Computed values

We ran transition-state theory on HSE06-D3(BJ)//r²SCAN+rVV10 with a ωB97M-V cluster correction on the etch step (*NH)2(*O)SiF + H(g) → (*NH)2SiHF + *O• (H• breaking the Si-O back bond, from the Si side; NH in place of two of the site's O neighbours) on α-cristobalite SiO2(101) with 4.9 single silanols per nm² (1.63 nm² cell) (remark: r2SCAN+rVV10 missed its lab check on barriers; a lower path may exist; semilocal DFT tends to lower or remove radicals' barriers; the saddle may be that of another motion) and found that its log10 of the elementary-step rate per free surface site in s⁻¹ from the gas at p = 1 Torr and T = 25 °C is -34.8, its log10 of the elementary-step rate per free surface site in s⁻¹ from the gas at p = 1 Torr and T = 250 °C is -17.7 and its log10 of the elementary-step rate per free surface site in s⁻¹ from the gas at p = 1 Torr and T = 600 °C is -8.7. We ran transition-state theory on RPBE//r²SCAN+rVV10 on the reaction GeH3SiH3(g) + H* → GeH3* + SiH4(g) (exchange with a surface group; the molecule's Ge atom gives one of its own H atoms to the leaving group, and takes the surface's) at a surface Si atom on H-saturated Si(001)-(2×1) surface (calculated in a cell of 2.36 square nanometers) (remark: not checked against measurements) and found that its common logarithm of the reaction rate in s⁻¹ per open site under 1 Torr of reactant gas at 400 °C is -10.3, its common logarithm of the reaction rate in s⁻¹ per open site under 1 Torr of reactant gas at 600 °C is -7.3, its common logarithm of the reaction rate in s⁻¹ per open site under 1 Torr of reactant gas at 800 °C is -5.4 and its common logarithm of the reaction rate in s⁻¹ per open site under 1 Torr of reactant gas at 1000 °C is -4.0. We ran transition-state theory on RPBE//r²SCAN+rVV10 on the reaction In(CH3)3(g) → In(CH3)2* + CH3* (dissociative adsorption) at the two atoms of one dimer (bare As and bare As) on clean (001) surface of GaAs in the c(4×4)β structure (middle dimer of the dimer group, 1.28 nm² slab cell) (remark: r2SCAN+rVV10 missed its lab check on barriers) and found that its common logarithm of the barrier-crossing frequency per free site, in s⁻¹, from the gas at 1 Torr and 400 °C is -12.7, its common logarithm of the barrier-crossing frequency per free site, in s⁻¹, from the gas at 1 Torr and 550 °C is -10.4 and its common logarithm of the barrier-crossing frequency per free site, in s⁻¹, from the gas at 1 Torr and 700 °C is -8.7. When the reaction In(CH3)3(g) + H* → In(CH3)2* + CH4(g) (exchange with a surface group; the molecule's C atom bonds to the surface group's H atom, and the rest of the molecule stays on the surface) at a surface In atom on hydrogen-terminated InN(0001) surface (three out of four top-layer atoms carry H, 1.30 nm² simulation cell) is calculated with transition-state theory on rev-vdW-DF2//r²SCAN+rVV10 (remark: not checked against measurements; a carrier lies partly on the slab's underside; other bonds change too), the common logarithm of the barrier-crossing frequency per free site, in s⁻¹, from the gas at 1 Torr and 400 °C is -1.3, the common logarithm of the barrier-crossing frequency per free site, in s⁻¹, from the gas at 1 Torr and 550 °C is -1.1 and the common logarithm of the barrier-crossing frequency per free site, in s⁻¹, from the gas at 1 Torr and 700 °C is -0.9. When the reaction Ge-H* + BCl3 → Ge-Cl* + BHCl2 (ligand's swap with surface hydrogen) on Ge(100)-(2×1), with one H on each dimer atom (1.28 nm² cell) is calculated with transition-state theory on r²SCAN+rVV10 (remark: not checked against measurements), the common logarithm of the barrier-crossing frequency per free site, in s⁻¹, from the gas at 1 Torr and 100 °C is -2.1, the common logarithm of the barrier-crossing frequency per free site, in s⁻¹, from the gas at 1 Torr and 200 °C is -1.3, the common logarithm of the barrier-crossing frequency per free site, in s⁻¹, from the gas at 1 Torr and 300 °C is -0.8, the common logarithm of the barrier-crossing frequency per free site, in s⁻¹, from the gas at 1 Torr and 400 °C is -0.4, the log10 of the rate constant in s⁻¹ from the adsorbed state at 100 °C is 5.9 and the log10 of the rate constant in s⁻¹ from the adsorbed state at 200 °C is 7.3. We ran transition-state theory on rev-vdW-DF2//r²SCAN+rVV10 on the etch step F2(g) → F (on a further Ge and a further Si) + F (on the site's neighbour Si), with the surface's Ge-Si parted (the first reaction of F2 near the Ge-Si dimer bond of (*Ge)(*Si)(*SiF)GeF) on Si0.5Ge0.5(100)-(2×1), with one F on each dimer atom (at a site with one Ge that starts bonded to F at 1.75, Si at 2.40, Si at 2.47 and Ge at 2.44 Å, 1.22 nm² cell) (remark: r2SCAN+rVV10 missed its lab check on barriers; another bond may react more easily; one random arrangement of the alloy; the saddle may be that of another motion) and found that its log10 of the elementary-step rate per free surface site in s⁻¹ from the gas at p = 1 Torr and T = 25 °C is 4.6, its log10 of the elementary-step rate per free surface site in s⁻¹ from the gas at p = 1 Torr and T = 250 °C is 4.2 and its log10 of the elementary-step rate per free surface site in s⁻¹ from the gas at p = 1 Torr and T = 600 °C is 4.2. When the etch step (*N)3Si(NH2) + HCl(g) → (*N)2SiCl(NH2) + *NH (HCl breaking the Si-N back bond) on (10$\bar{1}$0) face of beta-Si$_3$N$_4$ carrying 4.5 NH$_2$ and 4.5 NH groups per square nanometer (computational cell spanning 1.32 nm² in the surface plane) is calculated with transition-state theory on HSE06-D3(BJ)//r²SCAN+rVV10 with a ωB97M-V cluster correction (remark: r2SCAN+rVV10 missed its lab check on barriers; a higher saddle may lie on the way; the saddle covers only a later part of the step), the log10 of the elementary-step rate per free surface site in s⁻¹ from the gas at p = 1 Torr and T = 600 °C is -3.4. When the reaction AsH3(g) → AsH2* + H* (dissociative adsorption; AsH2 goes to the In atom and H to the Sb atom) at two bonded surface atoms (bare In and bare Sb) on InSb(110) clean surface (cell cross-section 1.80 nm² parallel to the surface) is calculated with transition-state theory on RPBE//r²SCAN+rVV10 (remark: r2SCAN+rVV10 missed its lab check on barriers), the common logarithm of the barrier-crossing frequency per free site, in s⁻¹, from the gas at 1 Torr and 300 °C is -6.7, the common logarithm of the barrier-crossing frequency per free site, in s⁻¹, from the gas at 1 Torr and 400 °C is -5.2 and the common logarithm of the barrier-crossing frequency per free site, in s⁻¹, from the gas at 1 Torr and 500 °C is -4.1. When the ligand transfer F* + Ga(CH3)3 → CH3* + GaF(CH3)2, which hands CH3 to a top La atom (originally bonded to 9 F) on LaF$_3$ (0001) surface (simulation cell with a 1.33 nm² cross-section parallel to the surface) is calculated with transition-state theory on ωB97M-V//r²SCAN+rVV10 (remark: r2SCAN+rVV10 missed its lab check on barriers; a higher saddle may lie on the way; a lower path may exist; the products lie above the transition state), the log10 of the gas-surface reaction rate per open site in s⁻¹ at 1 Torr and 150 °C, gas phase as the initial state is -10.6, the log10 of the gas-surface reaction rate per open site in s⁻¹ at 1 Torr and 250 °C, gas phase as the initial state is -8.7, the log10 of the gas-surface reaction rate per open site in s⁻¹ at 1 Torr and 350 °C, gas phase as the initial state is -7.5, the log10 of the rate constant (s⁻¹) from the adsorbed state at 150 °C is -9.5, the log10 of the rate constant (s⁻¹) from the adsorbed state at 250 °C is -5.4 and the log10 of the rate constant (s⁻¹) from the adsorbed state at 350 °C is -2.6. We ran transition-state theory on HSE06-D3(BJ)//r²SCAN+rVV10 on the ligand transfer F* + SiCl3(CH3) → Cl* + SiFCl2(CH3), which hands Cl to a top Zn atom (originally bonded to 5 F) on ZnF2(110) (1.65 nm² cell) (remark: r2SCAN+rVV10 missed its lab check on barriers) and found that its log10 of the gas-surface reaction rate per open site in s⁻¹ at 1 Torr and 150 °C, gas phase as the initial state is 1.3, its log10 of the gas-surface reaction rate per open site in s⁻¹ at 1 Torr and 250 °C, gas phase as the initial state is 1.1, its log10 of the gas-surface reaction rate per open site in s⁻¹ at 1 Torr and 350 °C, gas phase as the initial state is 1.0, its log10 of the rate constant (s⁻¹) from the adsorbed state at 150 °C is 2.5, its log10 of the rate constant (s⁻¹) from the adsorbed state at 250 °C is 4.3 and its log10 of the rate constant (s⁻¹) from the adsorbed state at 350 °C is 5.5. When the ligand transfer F* + SiH4 → H* + SiH3F, which hands H to a top Hf atom (originally bonded to 5 F and 3 O) on HfO$_2$($\bar{1}$11) (monoclinic, fluorinated surface, 18.3 F/nm²) (simulation cell with a 1.31 nm² cross-section parallel to the surface) is calculated with transition-state theory on ωB97M-V//r²SCAN+rVV10 (remark: r2SCAN+rVV10 missed its lab check on barriers; the products lie above the transition state; the starting site has a lower form; the surface is metastable, as it has a lower form), the log10 of the gas-surface reaction rate per open site in s⁻¹ at 1 Torr and 150 °C, gas phase as the initial state is -8.9, the log10 of the gas-surface reaction rate per open site in s⁻¹ at 1 Torr and 250 °C, gas phase as the initial state is -6.8, the log10 of the gas-surface reaction rate per open site in s⁻¹ at 1 Torr and 350 °C, gas phase as the initial state is -5.3, the log10 of the rate constant (s⁻¹) from the adsorbed state at 150 °C is -2.6, the log10 of the rate constant (s⁻¹) from the adsorbed state at 250 °C is 0.0 and the log10 of the rate constant (s⁻¹) from the adsorbed state at 350 °C is 1.7. When the reaction NH3(g) + Cl* → NH2* + HCl(g) (exchange with a surface group; the molecule's H atom bonds to the surface group's Cl atom, and the rest of the molecule stays on the surface) at a surface Ga atom on otherwise clean GaN(10$\bar{1}$0) surface (neighbouring N capped by H, 1.32 nm² simulation cell) is calculated with transition-state theory on ωB97M-V//r²SCAN+rVV10 (remark: not checked against measurements; a higher saddle may lie on the way; the barrier may be largely the molecule's release from another site; the products lie above the transition state), the common logarithm of the barrier-crossing frequency per free site, in s⁻¹, from the gas at 1 Torr and 700 °C is -3.1, the common logarithm of the barrier-crossing frequency per free site, in s⁻¹, from the gas at 1 Torr and 900 °C is -2.1, the common logarithm of the barrier-crossing frequency per free site, in s⁻¹, from the gas at 1 Torr and 1100 °C is -1.3, the log10 of the rate constant in s⁻¹ from the adsorbed state at 700 °C is -1.1, the log10 of the rate constant in s⁻¹ from the adsorbed state at 900 °C is 1.5 and the log10 of the rate constant in s⁻¹ from the adsorbed state at 1100 °C is 3.3. We ran transition-state theory on RPBE//r²SCAN+rVV10 on the reaction Ge2H6(g) → GeH3* + GeH3* (dissociative adsorption) at the two atoms of one dimer (bare Si and bare Si) on Si$_{0.25}$Ge$_{0.75}$(001)-(2×1) with H background coverage around the reaction site, fully strained to Si (−3.0%) (cell cross-section 2.36 nm² parallel to the surface) (remark: r2SCAN+rVV10 missed its lab check on barriers; a lower path may exist; one random arrangement of the alloy) and found that its common logarithm of the barrier-crossing frequency per free site, in s⁻¹, from the gas at 1 Torr and 300 °C is -8.3, its common logarithm of the barrier-crossing frequency per free site, in s⁻¹, from the gas at 1 Torr and 400 °C is -6.9 and its common logarithm of the barrier-crossing frequency per free site, in s⁻¹, from the gas at 1 Torr and 500 °C is -5.8. We ran transition-state theory on ωB97M-V//r²SCAN+rVV10 on the etch step *Ga + *PH2 + HCl(g) → *Ga-Cl + PH3(g) (HCl turning PH2 into PH3; once the site has reacted with 2 HCl) on bare GaP(110) surface (simulation cell with a 1.25 nm² cross-section parallel to the surface) (remark: not checked against measurements; a lower path may exist; the products lie above the transition state; the saddle may be that of another motion; this method's largest rise lies between other states) and found that its log10 of the gas-surface reaction rate per open site in s⁻¹ at 1 Torr and 25 °C, gas phase as the initial state is -4.8, its log10 of the gas-surface reaction rate per open site in s⁻¹ at 1 Torr and 250 °C, gas phase as the initial state is -1.5 and its log10 of the gas-surface reaction rate per open site in s⁻¹ at 1 Torr and 600 °C, gas phase as the initial state is 0.4. When the reaction Si3H8(g) → Si2H5* + SiH3* (dissociative adsorption; Si2H5 goes to the Ge atom and SiH3 to the Sn atom) at neighbouring atoms of two dimers in one row (bare Ge and bare Sn) on otherwise H-terminated Ge(001)-(2×1) (cell cross-section 2.56 nm² parallel to the surface) is calculated with transition-state theory on RPBE//r²SCAN+rVV10 (remark: r2SCAN+rVV10 missed its lab check on barriers; a lower path may exist), the common logarithm of the barrier-crossing frequency per free site, in s⁻¹, from the gas at 1 Torr and 300 °C is -9.4, the common logarithm of the barrier-crossing frequency per free site, in s⁻¹, from the gas at 1 Torr and 400 °C is -8.0 and the common logarithm of the barrier-crossing frequency per free site, in s⁻¹, from the gas at 1 Torr and 500 °C is -7.0. When the reaction NH2(g) + H* → NH3(g) (abstraction by a radical) at a surface Si atom on H-covered 3C-SiC(001)-2×1 (1.52 nm² cell) is calculated with transition-state theory on HSE06-D3(BJ)//r²SCAN+rVV10 (remark: r2SCAN+rVV10 missed its lab check on barriers; a higher saddle may lie on the way), the common logarithm of the barrier-crossing frequency per free site, in s⁻¹, from the gas at 1 Torr and 1100 °C is 4.3, the common logarithm of the barrier-crossing frequency per free site, in s⁻¹, from the gas at 1 Torr and 1350 °C is 4.4 and the common logarithm of the barrier-crossing frequency per free site, in s⁻¹, from the gas at 1 Torr and 1600 °C is 4.5. When the reaction C2H4(g) → C2H4* (addition to dangling bonds; one C atom bonds to the bare site) at a bare C atom on otherwise H-terminated diamond (110) surface (neighbouring C capped by H, 1.07 nm² simulation cell) is calculated with transition-state theory on ωB97M-V//r²SCAN+rVV10 (remark: r2SCAN+rVV10 missed its lab check on barriers), the common logarithm of the barrier-crossing frequency per free site, in s⁻¹, from the gas at 1 Torr and 700 °C is -0.8, the common logarithm of the barrier-crossing frequency per free site, in s⁻¹, from the gas at 1 Torr and 900 °C is -0.2 and the common logarithm of the barrier-crossing frequency per free site, in s⁻¹, from the gas at 1 Torr and 1100 °C is 0.2. When the ligand transfer F* + HBr → Br* + HF, which hands Br to a top In atom (originally bonded to 3 O and 3 F) on fluorinated bixbyite In2O3(111), with 3.4 F per nm² (1.78 nm² cell) is calculated with transition-state theory on rev-vdW-DF2//r²SCAN+rVV10 (remark: r2SCAN+rVV10 missed its lab check on barriers; a barrierless path may exist), the log10 of the gas-surface reaction rate per open site in s⁻¹ at 1 Torr and 150 °C, gas phase as the initial state is -0.8, the log10 of the gas-surface reaction rate per open site in s⁻¹ at 1 Torr and 250 °C, gas phase as the initial state is -0.2 and the log10 of the gas-surface reaction rate per open site in s⁻¹ at 1 Torr and 350 °C, gas phase as the initial state is 0.2. We ran transition-state theory on RPBE//r²SCAN+rVV10 on the etch step CHF3(g) → CHF2 (on 1 Al and 1 O) + F (on 1 Al) (CHF3 breaking its C-F bond) on pristine α-Al$_2$O$_3$(1$\bar{1}$02) (computational cell spanning 1.22 nm² in the surface plane) (remark: not checked against measurements) and found that its log10 of the elementary-step rate per free surface site in s⁻¹ from the gas at p = 1 Torr and T = 25 °C is -23.9, its log10 of the elementary-step rate per free surface site in s⁻¹ from the gas at p = 1 Torr and T = 250 °C is -13.2 and its log10 of the elementary-step rate per free surface site in s⁻¹ from the gas at p = 1 Torr and T = 600 °C is -7.3. When the reaction Si2H6(g) → SiH3* + SiH3* (dissociative adsorption) at the two atoms of one dimer (bare Ge and bare Ge) on Ge$_{0.875}$Sn$_{0.125}$(001)-(2×1) with H background coverage around the reaction site, fully strained to Ge (−1.9%) (cell cross-section 2.56 nm² parallel to the surface) is calculated with transition-state theory on HSE06-D3(BJ)//r²SCAN+rVV10 (remark: r2SCAN+rVV10 missed its lab check on barriers; one random arrangement of the alloy), the common logarithm of the barrier-crossing frequency per free site, in s⁻¹, from the gas at 1 Torr and 300 °C is 3.2, the common logarithm of the barrier-crossing frequency per free site, in s⁻¹, from the gas at 1 Torr and 400 °C is 2.9, the common logarithm of the barrier-crossing frequency per free site, in s⁻¹, from the gas at 1 Torr and 500 °C is 2.8, the log10 of the rate constant in s⁻¹ from the adsorbed state at 300 °C is 8.6, the log10 of the rate constant in s⁻¹ from the adsorbed state at 400 °C is 9.0 and the log10 of the rate constant in s⁻¹ from the adsorbed state at 500 °C is 9.3. When the etch step *TiBr2 + HBr(g) → *TiBr2-Br + H (on 1 O), where Br is shared with Ti (HBr splitting its H-Br bond; once the site has reacted with 2 HBr) on clean anatase TiO$_2$(001) (simulation cell with a 1.28 nm² cross-section parallel to the surface) is calculated with transition-state theory on ωB97M-V//r²SCAN+rVV10 (remark: not checked against measurements; the reference surface relaxed to a lower form; the surface is metastable, as it has a lower form), the log10 of the gas-surface reaction rate per open site in s⁻¹ at 1 Torr and 25 °C, gas phase as the initial state is -11.8, the log10 of the gas-surface reaction rate per open site in s⁻¹ at 1 Torr and 250 °C, gas phase as the initial state is -5.7, the log10 of the gas-surface reaction rate per open site in s⁻¹ at 1 Torr and 600 °C, gas phase as the initial state is -2.3, the log10 of the rate constant (s⁻¹) from the adsorbed state at 25 °C is -6.5, the log10 of the rate constant (s⁻¹) from the adsorbed state at 250 °C is 1.4 and the log10 of the rate constant (s⁻¹) from the adsorbed state at 600 °C is 5.6. When the etch step CH3Cl(g) → CH3 (on 1 O) + Cl (on 2 Zr) (CH3Cl breaking its C-Cl bond) on bare monoclinic ZrO2(001) (1.07 nm² cell) is calculated with transition-state theory on rev-vdW-DF2//r²SCAN+rVV10 (remark: not checked against measurements; the surface is metastable, as it has a lower form), the log10 of the gas-surface reaction rate per open site in s⁻¹ at 1 Torr and 250 °C, gas phase as the initial state is -7.4, the log10 of the gas-surface reaction rate per open site in s⁻¹ at 1 Torr and 600 °C, gas phase as the initial state is -3.4, the log10 of the rate constant (s⁻¹) from the adsorbed state at 25 °C is -14.9, the log10 of the rate constant (s⁻¹) from the adsorbed state at 250 °C is -3.0 and the log10 of the rate constant (s⁻¹) from the adsorbed state at 600 °C is 3.3. We ran transition-state theory on rev-vdW-DF2//r²SCAN+rVV10 on the reaction O-H* + AlMe3 → O-AlMe2* + CH4 (first ligand exchange) on (10$\bar{1}$0)-oriented AlN functionalized with a single OH at every surface Al site and a single H at every surface N site (calculated in a cell of 0.93 square nanometers) (remark: r2SCAN+rVV10 missed its lab check on barriers) and found that its common logarithm of the reaction rate in s⁻¹ per open site under 1 Torr of reactant gas at 400 °C is 4.0, its log10 of the rate constant (s⁻¹) for reaction from the adsorbed state at 100 °C is 5.1, its log10 of the rate constant (s⁻¹) for reaction from the adsorbed state at 200 °C is 6.7, its log10 of the rate constant (s⁻¹) for reaction from the adsorbed state at 300 °C is 7.8 and its log10 of the rate constant (s⁻¹) for reaction from the adsorbed state at 400 °C is 8.5. When the reaction As(CH3)3(g) → As(CH3)2* + CH3* (dissociative adsorption; As(CH3)2 goes to the As atom and CH3 to the In atom) at two bonded surface atoms (bare In and bare As) on InAs(110) clean surface (cell cross-section 1.57 nm² parallel to the surface) is calculated with transition-state theory on RPBE//r²SCAN+rVV10 (remark: r2SCAN+rVV10 missed its lab check on barriers; a lower path may exist), the common logarithm of the barrier-crossing frequency per free site, in s⁻¹, from the gas at 1 Torr and 400 °C is -14.7, the common logarithm of the barrier-crossing frequency per free site, in s⁻¹, from the gas at 1 Torr and 550 °C is -11.6 and the common logarithm of the barrier-crossing frequency per free site, in s⁻¹, from the gas at 1 Torr and 700 °C is -9.5.